[DFT-r2SCAN] Cu3Se2 in P-421m (remark: the magnetic order is undecided): net magnetization = 0.11 μB/atom